First-principles data

Br2IK3 [P-3m1] by MACE-MPA-0 (machine-learned potential) → volume 40.6 Å³ per atom
Sn4SeS3 [Pm-3m] by MACE-MPA-0 (machine-learned potential) → volume 25.9 Å³ per atom
MgLu4Pd2Zn [R-3m], +2.4% biaxial strain in the (0001) plane by MACE-MPA-0 (machine-learned potential) → volume 22.4 Å³ per atom
Y2Sc4AlN7 [Imm2], +3% uniaxial strain along [100] by DFT-PBE → volume 12.4 Å³ per atom